DFT results

ilmenite magnesium metastannate
functional: r2SCAN's harmonic phonons
band-gap ZPR (fixed lattice, r2SCAN phonons): -490 meV
band gap renormalization at room temperature (fixed lattice, r2SCAN phonons): -587 meV

KBO2 (potassium metaborate) (space group R-3c)
functional: r2SCAN's harmonic phonons
band-gap ZPR (fixed lattice, r2SCAN phonons): -615 meV
band gap renormalization at room temperature (fixed lattice, r2SCAN phonons): -806 meV

BaBe(PO4)F (space group Cc)
functional: r2SCAN's harmonic phonons
band-gap ZPR (fixed lattice, r2SCAN phonons): -915 meV
band gap renormalization at room temperature (fixed lattice, r2SCAN phonons): -1242 meV

Ba2YGaTe5 (space group Cmc21)
functional: r2SCAN's harmonic phonons
band-gap ZPR (fixed lattice, r2SCAN phonons): -64 meV
band gap renormalization at room temperature (fixed lattice, r2SCAN phonons): -168 meV

chalcopyrite MgSnP2
functional: r2SCAN's harmonic phonons
band-gap ZPR (fixed lattice, r2SCAN phonons): -78 meV
band gap renormalization at room temperature (fixed lattice, r2SCAN phonons): -181 meV

defect chalcopyrite zinc gallium selenide
functional: r2SCAN's harmonic phonons
band-gap ZPR (fixed lattice, r2SCAN phonons): -75 meV
band gap renormalization at room temperature (fixed lattice, r2SCAN phonons): -195 meV